Calculated properties

formula; case; functional; remark; impurity segregation energy with respect to the substitutional position in bulk Cu (negative = attractive) [eV]
As-doped Cu Σ5 (310)[001] symmetric tilt grain boundary (fcc); replacing the most tightly squeezed copper atom, one solute atom for every 0.81 nm²; r²SCAN; this method missed its lab check; -0.59